{"compound": "ruthenium (Ru)", "space_group": "P63/mmc, #194", "system": "Li substituting for Ru at the (10-11) coherent twin boundary", "method": "PBEsol on r2SCAN geometries", "remark": "not checked against measurements", "segregation energy at the smaller site in the fault plane (negative = bound) [eV]": -0.437}